First-principles data

Compound & Space group & Case & Theory & Remark & Result \\
\hline
β-Si$_3$N$_4$ (0001) facet functionalized with NH$_2$ at 6.0/nm² and NH at 6.0/nm² & - & N atom (in C10H24MoN3; bonded to C and Mo; one of 2 alike) of the adsorbed product of the step N-H* + Mo(NtBu)2(NMe2)2 → N-Mo(NtBu)2(NMe2)* + HNMe2, adsorbate coverage of 0.67 per nm² & PBEsol ΔSCF on r2SCAN+rVV10 geometries & its lab check passed, but had no case like this; the product may have lower forms & E$_B$(N 1s) (adsorbate-free surface E$_{vac}$ = 0, calibrated to one experimental line) 401.47 eV; nitrogen 1s core-electron binding energy shift (ΔCEBE) from the same level in the substrate 0.92 eV \\
gas-phase reaction SnBr4 + H2S → SnBr3(SH) + HBr & - & - & ωB97M(2)//PBE0-D3(BJ) & not checked against measurements; the barrier from the reactants' complex may be much higher & enthalpy of activation at 298 K (one step, relative to separated reactants) 93.1 kJ mol⁻¹ \\
C dangling-bond trap with three Si back-bonds near the nitridated SiO$_2$/4H-SiC interface on the polar faces & - & 1.0 Å into the 4H-SiC from interface 2, the C face, (000-1), of 4H-SiC against nitrided SiO2 & HSE06 & one site in one model; this method failed its lab check & effective correlation energy U for defect charge q = 0 1.92 eV \\
rhenium & P6$_3$/mmc & yttrium on a rhenium site at an I2-type (0001) stacking fault & r2SCAN & - & QTAIM charge of Y in the site adjacent to the fault plane 1.49 e; nearest-neighbor distance of Y on the site nearest the fault plane 2.885 angstrom; net atomic charge of Y from Bader analysis, far from the fault 1.44 e; nearest-neighbor distance of Y far from the fault 2.859 angstrom; ΔV$_{rel}$ at a site remote from the fault plane 10.1 Å^3 \\
O vacancy near the Al$_2$O$_3$/4H-SiC(0001) interface & - & 0.8 Å into the amorphous Al2O3 from interface 1, the Si face, (0001), of 4H-SiC against Al2O3, at a site bonded to 1 Al + 1 Si, Fermi level at the VBM of 4H-SiC, against O2 molecules & r2SCAN & one site in one model; not checked against measurements & ΔE$_f$, charge state +1 5.09 eV \\
amorphous phosphosilicate with a 1:8 phosphorus-to-silicon atom ratio (represented by Si$_{32}$P$_4$O$_{74}$) & - & reaction Si-O + H2O → Si-OH + H-O of one molecule with one Si-O bond, lowest located in a site search for this bond type & r2SCAN+rVV10 & barely checked against measurements; the glass is a bond-switching model; probably about 0.2 eV too low, to judge by coupled cluster on molecules & energy of the transition state with respect to the separated reactants (free molecule and glass) 0.20 eV \\
amorphous InGaZnO4 & - & metal atom (of those within 4 Å) whose 1s level changes most at an O vacancy (charge +2) & HSE06 ΔSCF on r2SCAN geometries & not checked against measurements; a learned potential made the glass; without the cell's charged background, about 0.2 eV higher per unit of positive charge; some sites include a lasting rearrangement of the glass & mean Ga 2p core-level binding-energy shift over 11 Ga sites (relative to the Ga mean in the defect-free film) 0.54 eV; minimum Ga 2p core-level shift (CLS) across 11 Ga sites, referenced to the mean Ga binding energy in the defect-free film -0.11 eV; highest gallium 2p binding-energy shift among the 11 sites occupied by gallium, with that element's mean in the defect-free film taken as zero 0.98 eV; mean In 3d core-level binding-energy shift over 21 In sites (relative to the In mean in the defect-free film) 0.46 eV; minimum In 3d core-level shift (CLS) across 21 In sites, referenced to the mean In binding energy in the defect-free film -0.15 eV; highest indium 3d binding-energy shift among the 21 sites occupied by indium, with that element's mean in the defect-free film taken as zero 0.90 eV \\
Ru(0001) with a quarter monolayer of atomic oxygen adsorbed at hcp hollows in a (2×2) arrangement & - & C atom (bonded to 3 H and C) of intact adsorbed EtI, adsorbate coverage of 0.99 per nm² & RPBE ΔSCF on r2SCAN+rVV10 geometries & not checked against measurements & core-level C 1s binding-energy shift (relative to C bonded to 3 H and C in gaseous EtI, after adding the adsorbate-free surface's work function) -1.19 eV \\
diamond cubic Si & Fd-3m & Sb on Si's site next to interstitial N, net spin 1 μB at charge +1 and 0 μB at charge 0 & HSE06 & such values missed their lab check & E(q = +1, R$_{eq}$ of q = 0) − E(q = +1, R$_{eq}$ of q = +1) 0.40 eV; Huang–Rhys factor for lattice relaxation after the charge-state change 0 → +1, evaluated in charge state +1 32; effective phonon energy at charge +1, +1/0 configuration coordinate 12 meV; E(q = 0, R$_{eq}$ of q = +1) − E(q = 0, R$_{eq}$ of q = 0) 0.48 eV; Huang–Rhys factor for lattice relaxation after the charge-state change +1 → 0, evaluated in charge state 0 21; effective phonon energy at charge 0, +1/0 configuration coordinate 23 meV \\
polar orthorhombic (Pca21) ZrO2 with La on 6.25% of the cation sites and F on 3.12% of the anion sites & - & stress-free, one quasi-random Zr30La2O62F2 cell & HSE06 & not checked against measurements & calculated E$_g$ (counting any defect levels) 5.56 eV \\
clean Co(0001) surface & - & HfCl4 adsorbed on a full inhibitor layer of butanethiol (bound by BuSH → C4H9S* + ½ H2; 6.1 per nm²), supercell area of 1.47 nm² & rev-vdW-DF2//r2SCAN+rVV10 & not checked against measurements & molecular ΔE$_{ads}$ (negative for binding) -0.25 eV \\
gaseous ZrCpF3 & - & name: (cyclopentadienyl)trifluorozirconium & PBE0-D3(BJ)//ωB97X-D3(BJ) & not checked against measurements & vertical ionization potential 9.78 eV; IP_ad 9.20 eV; electron affinity E(optimized neutral) − E(optimized anion) 0.18 eV; vertical detachment energy of the anion 1.11 eV \\
triniobium aluminide & Pm$\bar{3}$n & Nb$_{Al}$ defect & RPBE + defect scattering theory & not checked against measurements; the lattice has imaginary phonons in one or more functionals & residual resistivity increase per at.% of defects, dilute limit 17.2 μΩ cm per at.% \\
bare InP(110) & - & surface P atom (bonded to 3 In, and to Si of the adsorbate; 0.3 Å below the adsorbate-free surface's top heavy atom) beside the adsorbed product of the step SiMe3(NMe2) → SiMe3* + NMe2*, coverage 0.68 per nm² & r2SCAN ΔSCF on r2SCAN+rVV10 geometries & its lab check passed, but had no case like this; the product may have lower forms & E$_B$(P 2p3/2) (adsorbate-free surface E$_{vac}$ = 0, calibrated to one experimental line) 133.57 eV; phosphorus 2p3/2 core-electron binding energy shift (ΔCEBE) from the same level in the substrate 0.25 eV; P 2p3/2 core-level shift excluding final-state screening, relative to the same line of the substrate -0.04 eV; final-state relaxation term in BE(P 2p3/2) − BE(substrate P 2p3/2) 0.29 eV \\
Fe(CO)$_5$ adsorbate on the (101) surface of α-cristobalite SiO$_2$ with a single silanol coverage of 4.9 per nm² & - & non-dissociative adsorption, θ = 0.61 nm⁻² & ωB97M-V//r2SCAN+rVV10 & the same calculation in r2SCAN+rVV10 missed its lab check & adsorption energy, defined as E(adsorbate/surface) − E(surface) − E(free adsorbate) -0.55 eV \\
t-phase ZrO$_2$ (space group P42/nmc) with 3.12 cation% Ga and 3.12 cation% Ta & - & unstressed, disorder represented by a single Zr$_{30}$GaTaO$_{64}$ quasirandom cell & r2SCAN+rVV10 & - & theoretical density 6.214 g/cm3; effective phonon frequency of the polar modes 199 cm-1 \\
10-cation-layer free-standing (11$\bar{2}$0) slab of hexagonal wurtzite ZnO (P63mc) & - & double-sided H$_2$O adsorption, 2 per side per 29 Å² cell & LDA on r2SCAN+rVV10 geometries & the same calculation in r2SCAN+rVV10 missed its lab check & specific surface energy (mean of both faces, relative to the crystal and free H2O at 0 K) -0.59 J m⁻²; average adsorption energy E$_{ads}$ per H$_2$O molecule, referenced to the clean slab (negative if favourable) -1.647 eV \\
gas-phase dissociative electron attachment e⁻ + InPhCl2 → InCl2⁻ + Ph & - & - & PBE0-D3(BJ)//ωB97X-D3(BJ) & not checked against measurements & minimum energy thermochemically required for the reaction at 0 K -0.24 eV \\
AlCl3 adsorbed on bare Rh(111) & - & coverage 1.01 per nm², intact & r2SCAN+rVV10 & at best metastable, as a reacted form is lower in r2SCAN+rVV10 & surface deformation energy 0.13 eV; adsorbate distortion energy 1.41 eV; interaction energy of the deformed adsorbate and surface -4.05 eV; E$_{ads}$,nl (nonlocal dispersion part of the adsorption energy) -0.54 eV; ΔE$_{ZPE}$ on adsorption 0.01 eV; highest harmonic wavenumber of the adsorbate 519 cm-1 \\
Cu on Se's site in free-standing monolayer 2H-WSe2 & - & - & HSE06 & such values missed their lab check & (+/0) thermodynamic transition level above the valence band edge 0.60 eV; (+/0) thermodynamic transition level below the conduction band edge 1.47 eV; vacuum-referenced (+1/0) charge transition level -4.87 eV; (0/-) thermodynamic transition level above the valence band edge 1.57 eV; (0/-) thermodynamic transition level below the conduction band edge 0.51 eV; vacuum-referenced (0/-1) charge transition level -3.91 eV \\
Nb + Mo system (two neutral atoms in free space) & - & lowest-energy state found, separate α and β spatial orbitals & scalar-relativistic LDA & unlike r2SCAN's & net number of unpaired electrons at 0.4 Å 3 \\
180° wall between polar domains on the (10$\bar{1}$0) plane of wurtzite Zn$_{0.750}$Mg$_{0.250}$O & - & IDB* boundary (zigzag), random-alloy model with 216 sites, one configuration only & PBEsol on r2SCAN+rVV10 geometries & not checked against measurements & E$_{DW}$ 157 mJ/m²; average activation energy per unit wall area for moving a flat domain wall by one step 211 mJ/m² \\
iridium & Fm$\bar{3}$m & vacancy-trapped oxygen, oxygen with 3 Ir in its first coordination shell & r2SCAN & - & minimum O-Ir distance 2.00 angstrom; off-center displacement of O from the vacancy at the nearest ideal Ir site 1.11 angstrom \\
clean Mo(110) surface & - & surface Mo atom (bonded to 10 Mo, and to Cl of the adsorbate; level with the adsorbate-free surface's top heavy atom; one of 6 alike) beside intact adsorbed MoCl5, adsorbate coverage of 0.89 per nm² & PBEsol ΔSCF on r2SCAN+rVV10 geometries & its lab check passed, but had no case like this; may be in another magnetic state; at best metastable, as a reacted form is lower & Mo 3d5/2 core-level binding energy relative to E$_F$ (calibrated against one experimental peak) 227.72 eV; molybdenum 3d5/2 core-electron binding energy shift (ΔCEBE) from the same level in the substrate -0.18 eV \\
SiO2 on Si3N4 & - & N atom (bonded to 3 Si at 1.70 to 1.71 Å; 2.3 Å into the amorphous Si3N4 from the interface) in a stack & r2SCAN ΔSCF on HSE06 geometries & atoms' shifts narrowly missed their lab check; one small model of the interface & N 1s binding energy shift relative to the average inside the amorphous Si$_3$N$_4$ 0.12 eV \\
β-ZrF4(100) with one added ZrF4 unit & - & reaction Zr(acac)2* + 2 F* → ZrF2(acac)2(g) at the added Zr atom (originally bonded to 6 F), 1.54 nm² cell & ωB97M-V//r2SCAN+rVV10 & not checked against measurements & energy cost of releasing the etch product from the surface into the gas phase 3.00 eV \\
monoclinic HfO2(010) between Pt(111) electrodes & - & O atom (bonded to 4 Hf at 2.07 to 2.33 Å; 4.1 Å into the monoclinic HfO2(010) from the electrode's outer plane) in a stack & r2SCAN ΔSCF & atoms' shifts narrowly missed their lab check; one small model of the interface; the oxide's binding energies are probably too high & O 1s core-level binding energy referenced to E$_F$ and calibrated against one experimental peak 530.50 eV \\
O vacancy with added N near the amorphous HfO$_2$/amorphous In$_3$GaZn$_2$O$_8$ interface & - & within non-crystalline In$_3$GaZn$_2$O$_8$, 0.5 Å from interface no. 1 & r2SCAN & one site in one model; a lower structure may be missing; not checked against measurements & energy required to remove the N atom to a free atom, with the Fermi level at midgap of amorphous In$_3$GaZn$_2$O$_8$ 3.18 eV \\
the reaction H2O* + I* → HI* + OH* on Al-terminated γ-TiAl(110) & - & - & rev-vdW-DF2 & this method missed its lab check; a lower minimum lies just before the saddle & activation barrier with respect to the separately adsorbed reactants 0.57 eV \\
polar o-phase (Pca21) Hf$_{0.5}$Zr$_{0.5}$O$_2$ (111) film with 3 layers of metal ions and vacuum on both sides & - & polar axis: c, ordering: alternate Hf/Zr planes, surface substitution: O → 2 F, count on each face: 4 per 45 Å² cell & r2SCAN+rVV10 & not checked against measurements; it may have no barrier to the lower form; only metastable & polar displacement at the film centre normalised to bulk, projected on the bulk polarisation direction 57 %; modulus of the in-plane polar displacement u$_{IP}$ (cations relative to anions, slab centre) 0.173 angstrom; out-of-plane cation displacement relative to the anions at the slab centre (towards the positive face) 0.054 angstrom \\
ZnO (P63mc) at a doping level of 2.6×10²¹ cm⁻³ (6.25% substitution of Zn by Al) & - & regularly spaced neutral dopants, constrained to the pristine r2SCAN cell, no SO coupling & LAK on r2SCAN geometries & not checked against measurements & doped-to-undoped band velocity ratio at the Fermi surface, corrected for supercell band folding 0.99; spectral weight of the unfolded band at the Fermi surface 96 %; projection of the band onto Al atoms at the Fermi surface 1.7 %; contribution of the replaced host atom to the band at the Fermi surface before doping 2.7 % \\
a-SiO_x with x = 1.75 (simulation cell: Si$_{40}$O$_{70}$) & - & reaction Si-Si + HF → Si-F + H-Si of one molecule with one Si-Si bond, at one 2.35 Å bond picked for a low product, with the attacked Si bonded to 3 O and 1 Si, and the leaving Si to 3 O and 1 Si at angles of 106°, 111° and 113° to the bond & r2SCAN on r2SCAN+rVV10 geometries & barely checked against measurements; the glass is a bond-switching model; other bonds change too; probably about 0.2 eV too low, to judge by coupled cluster on molecules & energy of the transition state with respect to the separated reactants (free molecule and glass) 1.31 eV; activation energy relative to the molecule's lowest-energy state next to the bond 1.66 eV \\